First-principles data

Compound, Case, Method, Remark, Harmonic normal-mode frequency [cm^-1]
"bare Si(100), with buckled dimers (p(2×2))", "band of the Hf-Cl stretch of Cl bonded to Hf (mixed with the motion of the slab's own bonds; the lower in wavenumber of 2 such; one mode per cell) at the reacting site after the step HfCl4 → HfCl3* + Cl*, 1.2 nm² cell", rev-vdW-DF2, "the product may have lower forms; less sure, as it couples to atoms that were held", 314